Simulation summary

Compound  Space group  System  Theory  Result
Sr2GaPS5  Pnma  no spin  r²SCAN+rVV10  density 3.44 g/cm³; cohesive energy 4.28 eV/atom
CaPd<sub>3</sub>Si<sub>2</sub>  C2/m, No. 12  -  r²SCAN  density 6.85 g/cm³; energy above competing phases 25 meV/atom; cohesive energy 4.74 eV/atom; states at Fermi level 0.40 per eV per atom
Ga2Se5  C2  -  r²SCAN  density 4.71 g/cm³; energy above competing phases 28 meV/atom; cohesive energy 3.09 eV/atom
LaAuSn<sub>2</sub>  P2<sub>1</sub>/m, No. 11  -  r²SCAN  formation energy -0.70 eV/atom